Calculated properties

Q: What does PBEsol give for ZrMn2P2 [I4/mmm]?
A: The energy of formation is -1.0 eV per atom.